Compound, Case, Theory, Remark, Maximum cross-section σ_max of the 1st of 2 O K-edge absorption peaks [Mb], Oxygen K-edge photoabsorption cross section at peak 2 of 2 [Mb]
amorphous InGaZnO4 of low density (4.75 g/cm³), "O atom (of a hydroxyl; neighbours In at 2.12 Å (which has 5 O), In at 2.40 Å (5 O); H at 0.979 Å; 0.98 Å from the defect) at interstitial H (charge +1; as a hydroxyl; nearest metals In at 2.6 Å, In at 2.6 Å, In at 3.0 Å, Ga at 3.0 Å and Zn at 3.3 Å), 1 eV broadening, energy scale calibrated to ZnO's measured peak", LAK with a full core hole on r2SCAN geometries, not checked against measurements; a learned potential made the glass, 1.22, 0.91